Compound	Space group	Method	Polycrystalline shear modulus in the Voigt-Reuss-Hill approximation [GPa]	VRH Young's modulus [GPa]	Elastic tensor component C11 [GPa]	Elastic tensor component C12 [GPa]	Elastic tensor component C44 [GPa]	Poisson's ratio ν_H in the Hill approximation
cubic Zr₄C₃N	Pm-3m	MACE-MPA-0 (machine-learned potential)	189.8	461.0	536.5	135.6	183.0	0.215